Calculated properties

Calculations on the Mo/Si-terminated tetragonal MoSi2(110) surface with one top-plane Si atom replaced by Ir with RPBE on rescaled rev-vdW-DF2 geometries (remark: the same calculation in rev-vdW-DF2 missed its lab check on pure metals) yield a ΔE_sub (Ir from Ir(s), Si to Si(s)) of -0.26 eV and a seg. energy (ref. like site at depth 4.5 Å, negative favors this site) of -2.99 eV.
Calculations on Ag in place of one Si atom 2.8 Å below the Si/Ti-terminated C54-TiSi2(131) surface (axes a < b < c) with BEEF-vdW on rescaled rev-vdW-DF2 geometries (remark: the same calculation in rev-vdW-DF2 missed its lab check on pure metals) yield a ΔE_sub (Ag from Ag(s), Si to Si(s)) of 2.29 eV and a seg. energy (ref. like site at depth 4.6 Å, negative favors this site) of -0.19 eV.